Calculated properties

Task: estimate the r2SCAN result for AcAlF6 [R-3m].
Answer: in-plane (ab) electron effective mass 0.47 m_e and me*[001] 0.43 m_e

Task: estimate the r2SCAN result for GdNiGe [#62].
Answer: average net Bader charge per Gd atom 1.50 e, average net Bader charge per Ni atom -0.61 e and average net Bader charge per Ge atom -0.89 e

Q: What does r²SCAN+U give for CdInPuBr₆ [#163]?
A: The average net Bader charge per Cd atom is 1.10 e, the average net Bader charge per In atom is 0.79 e, the average net Bader charge per Pu atom is 1.96 e and the average net Bader charge per Br atom is -0.64 e.

Q: What does r2SCAN give for YPdGa₄ [#63]?
A: The interband imaginary permittivity ε″ at 0.5 eV is 73, the interband imaginary permittivity ε″ at 0.75 eV is 56, the interband imaginary permittivity ε″ at 1 eV is 43, the interband imaginary permittivity ε″ at 1.25 eV is 35, the interband imaginary permittivity ε″ at 1.5 eV is 37 and the interband imaginary permittivity ε″ at 2 eV is 30.

Q: What does r²SCAN+rVV10 give for BaSrMgSe₃ [#62]?
A: The effective mass of electrons along the crystallographic b axis is 0.33 m_e, the effective mass of electrons along the crystallographic a axis is 0.57 m_e and the me*[001] is 0.75 m_e.

Task: estimate the r2SCAN result for ordered Hf₀.₂₅Ti₀.₇₅Ru [#47].
Answer: reflectance (λ = 450 nm) 59 %, reflectance (λ = 550 nm) 58 %, reflectance (λ = 633 nm) 58 % and reflectance (λ = 650 nm) 58 %

Task: estimate the r²SCAN+rVV10 shifted to the HSE06 gap result for Y₄Te₃S₄ [#12].
Answer: calculated absorption onset energy minus bandgap 0.02 eV, direct absorption onset at α = 10 μm⁻¹ 2.26 eV, α_dir(589 nm) 1.1 per μm and ideal solar cell efficiency for a 0.5 μm thick absorber with direct absorption only 20.1 %

Task: estimate the r2SCAN result for Nb2Pd8In [C2/m].
Answer: 5p-projected electron count per In site in the occupied bands 2.1 and band center ε_5p − EF of occupied In states -3.50 eV

Task: estimate the r2SCAN result for YPdIn [P-62m].
Answer: shortest Pd–In bond length 2.76 angstrom and shortest Y–Pd bond length 3.01 angstrom

Q: What does r2SCAN give for Au2Zn8Ga [C2/m]?
A: The worst-axis resistivity scaling figure of merit ρ0 × λ is 13.5 ×10⁻¹⁶ Ω m².

Task: estimate the r²SCAN+rVV10 result for Tl3VSe2S2 [Fmm2].
Answer: electric field gradient (EFG) Vzz at vanadium nuclei -0.80 ×10²¹ V/m², EFG asymmetry (V) 0.74, absolute value of the nuclear quadrupole coupling constant of vanadium 1.01 MHz, highest NQR transition frequency for V 0.204 MHz, electric field gradient (EFG) Vzz at selenium nuclei -3.41 ×10²¹ V/m² and EFG asymmetry (Se) 0.44

Task: estimate the r2SCAN result for In2PuO6 [P42/mnm].
Answer: magnetisation μ0M 0.19 T

Task: estimate the r2SCAN result for Ba₃Rh₇In₂ [#166].
Answer: interband imaginary permittivity ε″ at 3 eV 11 and interband imaginary permittivity ε″ at 5 eV 6.6

Task: estimate the r2SCAN result for SrBiPtO6 [P312].
Answer: average net Bader charge per Sr atom 1.70 e, average net Bader charge per Bi atom 2.49 e, average net Bader charge per Pt atom 1.87 e and average net Bader charge per O atom -1.01 e

Q: What does r2SCAN give for ordered Mg₀.₅Zn₀.₅Ga [#63]?
A: The absorption cross section per particle volume (C_abs/V) for a small sphere immersed in water, 400 to 700 nm is 5.7 μm²/μm³ and the absorption cross section per particle volume (C_abs/V) for a small sphere immersed in water, 700 to 1350 nm is 3.0 μm²/μm³.

Task: estimate the r2SCAN result for elpasolite Cs₂KGaF₆.
Answer: E(VB) − E(VB−1) 0.00 eV